r2SCAN meta-GGA gives AcTaO₄ (space group I4₁/a) a formation energy of -3.5 eV per atom.
RPBE gives a BiZn₆InSn₄O₆(100) slab (space group Pm) (remark: relaxed again to an a axis 7% longer than its try's) an adsorption energy of OH by RPBE of 0.69 eV.
harmonic phonons (r2SCAN+rVV10, with PBEsol+U's Born charges) predicts that CaZn₂MnN₁₆H₃₂Cl₈ (space group P2/m) has a lowest optical phonon at Γ (negative if imaginary) by r2SCAN of 17 cm⁻¹, a highest phonon at Γ without the LO shift by r2SCAN of 3483 cm⁻¹, a lowest phonon among the waves that double the cell (negative if imaginary) by r2SCAN of -4 cm⁻¹ and a top of the phonon spectrum by r2SCAN of 3487 cm⁻¹.
r2SCAN+rVV10 predicts that an IrSbTe(201) slab (space group P2₁3) has a surface energy of 1.6 J/m².
r2SCAN meta-GGA predicts that Mn₂Co₁₁Pt₇ (space group P1̄) has a bulk modulus of 203 GPa.
r2SCAN meta-GGA predicts that PbZn31S32 (space group P-43m) has a formation energy of -0.9 eV per atom.
r2SCAN+U gives LiCrSiO₄ (space group P4₁22) a bulk modulus of 185 GPa.
r2SCAN meta-GGA gives an AgCu₂Se₂(101) slab (space group P4̄2₁m) a surface energy of 0.4 J/m².
r2SCAN meta-GGA gives Zn2AuAlS4 (space group R-3m) a bulk modulus of 81 GPa.
DFT (PBEsol) predicts that Cs₃Y₄Cu₆O₄I₁₃ (space group Pmma) has a formation energy of -1.5 eV per atom.
HSE06 hybrid DFT gives α-aluminium sulfide (space group P6₁) (without spin polarization) a calculated band gap of 4.0 eV. Measurements on Al2S3 (P61) find a band gap of 4.1 eV.
r2SCAN+rVV10 gives LiBa₂AlSi₂ (space group P4̄m2) a density of 3.93 g/cm³, an energy above competing phases of 25 meV/atom, a cohesive energy of 3.71 eV/atom and a states at Fermi level of 0.13 per eV per atom.
r2SCAN+rVV10 predicts that Cr9Te16 (space group P-3m1) has a density of 6.51 g/cm³, an energy above competing phases of 8 meV/atom, a cohesive energy of 3.36 eV/atom and a states at Fermi level of 0.33 per eV per atom.
r2SCAN+rVV10 gives GaAl3P4 (space group Pmn21) a magnetic moment of 0.0 μB per atom.
r2SCAN meta-GGA predicts that ZrGe₂ (zirconium digermanide) (space group Fddd) has a formation energy of -0.5 eV per atom.
PBE0 predicts that Rb₂AcF₅ (space group Cmcm) has a volume of 20 Å³ per atom.